Calculated properties

Crystal; Case; Theory; Remark; Bond distance R(Ru–O) [angstrom]; Ru-Ru bond length (min) [angstrom]; Longest Ru–Ru bond [angstrom]; Ru–C bond length to the adsorbate [angstrom]
Ru(0001) slab with an ordered (2×2) overlayer of O adatoms in threefold hcp positions (¼ monolayer); "surface Ru atom (bonded to O and 9 Ru, and to C of the adsorbate; 1.0 Å below the adsorbate-free surface's top heavy atom) beside intact adsorbed AlMe3, at a coverage of 0.99/nm²"; r²SCAN+rVV10; "partly dissociated, with a bond stretched by over 18%; at best metastable, as a reacted form is lower"; 2.15; 2.55; 2.93; 2.22